crystal  space group  system  theory  result
hexagonal Li2O2  P63/mmc  -  PBE0  electronic permittivity 2.66; lowest optical vibration at Γ 129 cm⁻¹; highest vibration at Γ, with the longitudinal shift 909 cm⁻¹
Ba8PdAu4  R-3m  -  DFT (r2SCAN)  net moment 0.00 μB/atom
BaLaMgRuO6  Cm, monoclinic  -  DFT (r2SCAN)  largest atomic moment 1.52 μB; magnetisation 0.00 T; lead of parallel spins over the best other order -31 meV per magnetic atom
Ba2Ta2O7  Cmcm, orthorhombic  -  DFT (r2SCAN)  density 7.64 g/cm³; energy above competing phases 14 meV/atom; cohesive energy 6.89 eV/atom
Bi4GaTe7  P-3m1, trigonal  -  r2SCAN+rVV10  net moment 0.00 μB/atom
In2AsP  P-4m2  -  r2SCAN's bands fitted to HSE06's (with spin-orbit coupling)  band gap of the bands used, in HSE06 with spin-orbit coupling 0.81 eV
Cd3In2S6  R3, rhombohedral  -  r2SCAN+rVV10  shear modulus 15 GPa; Young's modulus 39 GPa
Na4NiO4  P-1, triclinic  -  r2SCAN+U  density 3.06 g/cm³
PbGe3  P-4m2  -  r2SCAN+rVV10  volume 26.7 Å³/atom
CuInSeS  Cc, monoclinic  -  DFT (r2SCAN)  density 5.26 g/cm³; energy above competing phases 2 meV/atom; cohesive energy 3.54 eV/atom
MgNi4O8  R-3m, rhombohedral  temperature: 300  Boltzmann equation in r2SCAN+U  mean width of the phonons, as a share of their frequency, at 300 K by the Boltzmann equation in r2SCAN+U 0.60 %; share of the lattice thermal conductivity that is tunnelling between modes at 300 K by the Boltzmann equation in r2SCAN+U 1.00 %
Cu2SiS3  Cmc2_1, orthorhombic  -  AMSET without the carriers' screening of phonons (r2SCAN's bands fitted to HSE06's, with spin-orbit coupling)  mobility of electrons at 600 K by AMSET 45 cm²/(V s); peak power factor with electrons at 600 K by AMSET 19.0 μW/(cm K²); Seebeck coefficient with 10¹⁹ electrons per cm³ at 600 K by AMSET -414 μV/K; peak figure of merit with electrons at 600 K for an assumed lattice 0.84; mobility of electrons at 600 K by AMSET along the second-best axis 39 cm²/(V s); rate at which polar phonons scatter electrons in the pure crystal at 600 K 49.7 per ps
Ca3UO6  R-3, rhombohedral  -  hybrid DFT (HSE06)  static permittivity 9.6
LaGe  Pnma, orthorhombic  -  DFT (PBEsol)  energy of formation -0.87 eV/atom
FeAlTeO6  P-31c, trigonal  -  Boltzmann equation in the hybrid HSE06  share of the lattice thermal conductivity that is tunnelling between modes at 300 K by the Boltzmann equation in HSE06 3.24 %; mean width of the phonons, as a share of their frequency, at 300 K by the Boltzmann equation in HSE06 1.07 %
AgCd2GaS4  Pmn21  -  DFT (r2SCAN)  energy of formation -0.72 eV/atom